Calculated properties

Cl in Cmce, at 4 GPa by HSE06+D3 => longest distance from Cl to its first shell of neighbours 1.969 Å, change in volume -28.03 %